First-principles data

We ran GGA-PBEsol on the (110) facet of Au3Sn2Bi2 in C2/m, no. 12 (12.1 Å film) and found that its surface formation energy is 0.7 J/m^2.
When the (100) surface of Sc4GeO8 in C2/m (15.1 Å film) is calculated with GGA-PBEsol, the surface formation energy is 1.2 J/m^2.
When the (001) facet of TiTaGe in I4/mmm, no. 139 (14.1 Å film) is calculated with r²SCAN+SOC, the surface formation energy is 1.5 J/m^2.
When the (110) facet of Ca2Ti3O8 in C2/m, no. 12 (15.7 Å film) is calculated with SevenNet-l3i5+D3(BJ) (machine-learned potential), the surface formation energy is 1.1 J/m^2.